Calculated properties

RPBE//rev-vdW-DF2 predicts that the reaction Ru(Me-amd)2(CO)2* → Ru(Me-amd)2(CO)* + CO* on Ru(0001) precovered with 5.7 NH per nm² (1.59 nm² cell, Me-amd: N,N'-dimethylacetamidinate) (remark: the reactant is unbound in this method, so this means little) has a reaction barrier measured from the adsorbed reactant of 0.25 eV. RPBE//rev-vdW-DF2 predicts that the reaction SiClCH2CHCH2* → SiCH2CHCH2* + Cl* on Co/Si-terminated CoSi2(110) (remark: the surface itself rearranges) has a reaction barrier measured from the adsorbed reactant of 0.61 eV.